Simulation summary

We ran vdW-DF3-opt2 on AuIrS2 (P2/c, no. 13) and found that its formation enthalpy is -0.17 eV atom⁻¹.